Task: estimate the optB88-vdW result for HfTaGe [Fmmm] (remark: doubtful: it includes the strain energy of another functional's geometry).
Answer: formation energy per atom -0.4 eV/atom

Task: estimate the r²SCAN result for RbMgTlF4 [I4mm] (-1.2% biaxial strain in the (001) plane).
Answer: static k value 13

Task: estimate the mBJ result for KAlO₂ (potassium aluminate) [P-3m1, no. 164].
Answer: calculated direct gap E_g,dir 6.677 eV

Task: estimate the PET-MAD-S 1.6 (machine-learned potential) result for SnZnCu₂Se₃Te [Cm, no. 8].
Answer: formation energy per atom -0.4 eV/atom

Q: What does HSE give for Hg₂CdMgTe₄ [Pm, no. 6]?
A: The ⟨d⟩ from the Te site to its 4 NNs is 2.832 Å.

Q: What does PET-OMAD-S (machine-learned potential) give for Ga3AlN2Sb2 [Cmm2] (on the lattice of Ga3AlN2As2) (remark: without LO-TO splitting)?
A: The highest phonon wavenumber at q = 0 (without LO–TO splitting) is 646 cm⁻¹.

Task: estimate the r2SCAN+D4+SOC result for ZnFr₂F₄ [I4/mmm, no. 139] (remark: doubtful).
Answer: hole conductivity effective mass (directional harmonic mean) 3.597 m₀

Task: estimate the vdW-DF2 result for WZn₂CdAs₄ [I-42m, no. 121].
Answer: average DOS within approximately ±0.2 eV of the Fermi level 0.280 states/eV per atom

Task: estimate the HISS+SOC result for TaNi6Cd [P4/mmm].
Answer: average DOS within approximately ±0.2 eV of the Fermi level 0.366 states/eV per atom

Q: What does GGA-PBEsol give for Co₃Si [Pm-3m, no. 221]?
A: The V/N is 10 Å^3/atom.

Task: estimate the GGA-PBEsol result for YAgS2 [P2/m].
Answer: lowest zone-center optical phonon frequency (negative if imaginary) 55.50 cm⁻¹, average high-frequency dielectric constant 7.408 and mean long-wavelength refractive index 2.722

Task: estimate the MACE-MPA-0 (machine-learned potential) result for Cu₂ScLuO₂Te₂ [P4mm, no. 99] (same cell size and shape as LuScCu₂O₂Se₂).
Answer: lowest zone-center optical phonon frequency (negative if imaginary) 64.26 cm⁻¹